Calculated properties

DFT (r2SCAN) predicts that neutral V_Ta (site 2 of 7) in ordered Ta₁.₇₅Nb₀.₂₅C (space group P3m1) (simulation box of 48 atoms) has an avg. 1NN radial relaxation around the defect (+ outward, − inward) of 0.062 Å and a maximum host-atom displacement Δr_max of 0.080 Å.

DFT (PBEsol) predicts that neutral V_Ga (site 2 of 4) in ordered In₀.₂Ga₀.₈P (space group R3m) (simulation box of 30 atoms) has an avg. 1NN radial relaxation around the defect (+ outward, − inward) of -0.162 Å and a maximum host-atom displacement Δr_max of 0.203 Å.

DFT (PBEsol) predicts that neutral Yb_Cd in CdGeYb (space group P31m) (simulation box of 27 atoms) has an avg. 1NN radial relaxation around the defect (+ outward, − inward) of 0.035 Å and a maximum host-atom displacement Δr_max of 0.067 Å.

DFT (r2SCAN) gives a neutral Au vacancy (next to 3 Au, 3 In and 5 Ni) in PdNi3Au3In3 (space group P3m1) (30-atom cell) an avg. 1NN radial relaxation around the defect (+ outward, − inward) of -0.061 Å and a maximum host-atom displacement Δr_max of 0.194 Å.